{"compound": "Al4Sb3As", "space_group": "P-43m, #215", "system": "palladium interstitial defect (Pd_{i}), chemically ordered alloy", "method": "DD-RSH-CAM", "shortest Pd–Al bond length, q = +1 [angstrom]": 2.74, "shortest Pd–Al bond length, q = 0 [angstrom]": 2.49}
{"compound": "HfO2 on (001)-oriented Si", "system": "Si atom (bonded to 1 Cl at 2.14 Å and 3 Si at 2.31 to 2.41 Å; bonded to the added Cl; 1.0 Å into the Si from the interface) at a Si dangling bond (backed by three Si) with added Cl (charge 0; at the interface) in a stack", "method": "DFT-HSE06", "remark": "one small model of the interface", "IAO partial charge on Si in the ground state [e]": 0.23}
{"compound": "(001) rs-MgO/rs-ZnO SL", "system": "fully relaxed P4/mmm cell, repeat of 1 + 1 cation layers", "method": "HSE06 on r2SCAN+rVV10 geometries", "remark": "not checked against measurements", "calculated band gap Eg [eV]": 3.55}
{"compound": "aqueous Si-O bond cleavage of SiF3-OAl(OH)3⁻ (Al silicate cluster model) by HF2⁻", "system": "3 additional explicit water molecules, 1 M etchant, associative mechanism", "method": "B3LYP-D4/C-PCM", "remark": "this method missed its lab check; continuum solvation is poor at so high a charge; another path, with a much lower barrier, may be taken instead; the metal has fewer neighbors than in many solids, so may react far more easily than its film; the metal may hold too few waters; forms with a further bridge, which can be much lower, were left out", "ΔG at 25 °C from the lower to the upper of the two points defining the ωB97M-V barrier [kJ/mol]": 29.1}
{"compound": "amorphous Ga-Zn-O with Ga:Zn = 2:1", "system": "O atom (bonded to 2 Ga and 2 Zn; 3.65 Å from the defect) at interstitial H (charge -1; as H on metal; nearest metals Ga at 1.6 Å, Ga at 2.7 Å, Zn at 2.8 Å, Zn at 3.0 Å and Ga at 3.0 Å)", "method": "DFT-r2SCAN", "remark": "such values missed their lab check; a learned potential made the glass; usually not the lowest form at this charge; includes a lasting rearrangement of the glass; the sign means little, as η is near 1", "NQCC C_Q for ¹⁷O [MHz]": 3.45, "EFG asymmetry parameter η": 0.97}
{"compound": "SiH3Cl* → SiH2Cl* + H* over Si-terminated tetragonal MoSi2(112) in the presence of 9.7 CO per nm²", "system": "slab cell with a surface area of 1.24 nm²", "method": "RPBE//rev-vdW-DF2", "remark": "the surface itself rearranges; the layer rearranges into a lower form than its reference; an adsorbed state may be short-lived; the layer has a lower arrangement that the search missed; counts from the reactant's rearranged layer; the top may be too high, as its layer is in a higher form than the reactant's; may include a further rebuilding of the surface; the reactant is unbound in this method, so this means little; the top lies below the separated reactants or products", "transition-state energy relative to the adsorbed reactant [eV]": 1.45}
{"compound": "the reaction SiH4* → SiH3* + H* on Ru(10-15) precovered with 8.9 O per nm²", "system": "1.35 nm² cell", "method": "harmonic transition-state theory on rev-vdW-DF2", "remark": "this method missed its lab check on clean surfaces' barriers; the layer rearranges into a higher form than its reference, and a lower one may exist; the search may have missed a lower arrangement of the layer; the saddle is mainly another motion than the bond's breaking", "base-10 logarithm of the per-site reverse rate constant in s⁻¹ at 300 °C and unit coverages": 3.9, "log₁₀ of the reaction probability per gas-surface collision at 300 °C, without blocking by the layer": 0.0}
{"compound": "amorphous In-Ga-Zn-O (In:Ga:Zn = 3:2:1)", "system": "In atom (bonded to 6 O; 2.67 Å from the defect) at interstitial H (charge +1; as a hydroxyl; nearest metals Zn at 2.3 Å, In at 2.4 Å, In at 2.6 Å, In at 2.7 Å and In at 3.5 Å)", "method": "DFT-r2SCAN", "remark": "not checked against measurements; a learned potential made the glass; without the cell's charged background, about 0.2 eV higher per unit of positive charge; with the core hole its sign may differ", "In 1s binding energy shift in the initial-state approximation, relative to the In mean in the pristine film [eV]": 0.37, "In 1s binding energy shift without final-state effects, relative to the same atom in the absence of the defect [eV]": 0.34}
{"compound": "inward diffusion of S at the Ta(110) surface", "system": "1.6 S atoms/nm², from its most stable site up to 2.15 Å deep to that 2.15 to 4.3 Å deep", "method": "rev-vdW-DF2", "remark": "not checked against measurements; a host atom moved far off its site; the saddle leads to a state with a displaced host atom", "overall electronic energy barrier (w/o ZPVE) [eV]": 1.92, "ZPE(TS) − ZPE(IS) [eV]": -0.01, "rate prefactor ν at 300 °C [s⁻¹]": 5.3e+12}
{"compound": "4H-silicon carbide", "system": "complex formed by a silicon-on-carbon antisite defect and a silicon-on-carbon antisite defect (SiC–SiC), ground-state configuration in each charge state", "method": "DFT-HSE06", "remark": "not checked against measurements", "relaxation volume of the defect with charge 0 [Å3]": 30.6, "slope of the defect formation energy versus biaxial strain in the (001) plane (tensile positive) for charge state 0 [meV/%]": -824, "rate of change of the formation energy with uniaxial-stress tensile strain along [100], q = 0, lowest value over orientations [meV/%]": -331, "maximum ∂E_form/∂ε over orientations, uniaxial tension along [100] with lateral relaxation, charge state 0 [meV/%]": -324}
{"compound": "non-crystalline GeSe", "system": "reaction Ge-Ge + HCl → Ge-Cl + H-Ge of one molecule with one Ge-Ge bond, at one 2.5 Å bond picked as typical, with the attacked Ge bonded to 3 Se and 1 Ge, and the leaving Ge to 4 Ge at angles of 82°, 107° and 112° to the bond, at the transition state", "method": "r2SCAN+rVV10", "remark": "a learned potential made the glass; other bonds change too", "net atomic charge on the attacked Ge (Bader) [e]": 0.92, "Bader charge on the leaving Ge atom [e]": 0.18, "net Bader charge on the reacting molecule's Cl [e]": -0.55, "Bader charge of the transferred hydrogen [e]": -0.10}
{"compound": "amorphous In-Ga-Zn-O (In:Ga:Zn = 1:4:1)", "system": "O atom (bonded to 3 Ga; 3.69 Å from the defect) at interstitial H (charge +1; as a hydroxyl; nearest metals Ga at 2.4 Å, Ga at 2.6 Å, In at 2.6 Å, Zn at 2.8 Å and In at 3.3 Å)", "method": "DFT-r2SCAN", "remark": "not checked against measurements; a learned potential made the glass; includes a lasting rearrangement of the glass; without the cell's charged background, about 0.2 eV higher per unit of positive charge; with the core hole its sign may differ", "O 1s binding energy shift in the initial-state approximation, relative to the O mean in the pristine film [eV]": -0.28, "O 1s binding energy shift without final-state effects, relative to the same atom in the absence of the defect [eV]": 0.07}
{"compound": "amorphous In-Ga-Zn-O (In:Ga:Zn = 2:3:1)", "system": "O atom (bonded to 2 In and 2 Ga at 1.86 to 2.62 Å), defect-free, melt-quenched sample 3", "method": "HSE06 on r2SCAN geometries", "remark": "such values missed their lab check; a learned potential made the glass", "NQCC C_Q for ¹⁷O [MHz]": -3.01}
{"compound": "amorphous In-Zn-O with In:Zn = 1:2", "system": "O atom (bonded to 2 In and 2 Zn; to 1 In and 3 Zn without the defect; 1.95 Å from the defect) at an O vacancy holding one H (charge -1; as H on metal; the missing O was bonded to 3 In and 2 Zn; nearest metals In at 1.8 Å, Zn at 2.1 Å, In at 2.3 Å, In at 2.8 Å and Zn at 2.9 Å)", "method": "DFT-r2SCAN", "remark": "such values missed their lab check; a learned potential made the glass; it may ionize in a larger cell; metals trap two of the electrons, and in HSE06 such forms are almost never as stable as charge +1", "NQCC C_Q for ¹⁷O [MHz]": 1.01, "EFG asymmetry parameter η": 0.74}
{"compound": "Zn-for-In substitution with H introduced near the bixbyite In2O3(001)/amorphous Al2O3 heterointerface", "system": "3.9 Å deep in bixbyite-phase In2O3, relative to interface 1", "method": "DFT-HSE06", "remark": "one site in one model; its depth differs with its charge; not checked against measurements", "binding energy (positive if bound) relative to interstitial H 7.3 Å into the bixbyite In2O3 (Fermi level at mid-gap of bixbyite In2O3) [eV]": 0.74, "binding energy (positive if bound) relative to interstitial H 7.3 Å into the bixbyite In2O3 (Fermi level at the CBM of bixbyite In2O3) [eV]": 0.74}
{"compound": "single Co adatom on Cu(100) with Pd in a quarter of its top layer", "method": "transition-state theory on RPBE with r2SCAN+rVV10's prefactor", "remark": "not checked against measurements; the added element's arrangement is assumed", "single-path hopping rate in the most favourable direction at 25 °C [s⁻¹]": 970, "single-path hopping rate in the most favourable direction at 100 °C [s⁻¹]": 82000, "single-path hopping rate in the most favourable direction at 250 °C [s⁻¹]": 1.3e+07, "single-path hopping rate in the most favourable direction at 400 °C [s⁻¹]": 2.1e+08}